* MnFe$_{4}$Pt$_{3}$Pd$_{4}$ in Pmmm, No. 47: PBEsol (remark: not the ground state; doubtful: it relaxed to a cell whose proportions differ from the given one's by over 8%) density of states within about 0.4 eV of the Fermi level 0.913 states/eV per atom, spin polarisation near the Fermi level -40.42 %, shear modulus (Hill average) 80.93 GPa, Young's modulus (Hill average) 213.5 GPa, largest spin moment on one atom 3.568 μB, Poisson's ratio (Hill average) 0.319